First-principles data

tetragonal Ag1 Ba1 F1 Po1 [P4/nmm, tetragonal] / r2SCAN+rVV10 shifted to the HSE06 gap / refractive index at long wavelengths: 2.62 / electronic permittivity: 6.89 / refractive index at 589 nm: 2.94 / birefringence at long wavelengths: 0.098 / birefringence at 589 nm: 0.179 / onset of direct absorption at 1 per μm: 1.72 eV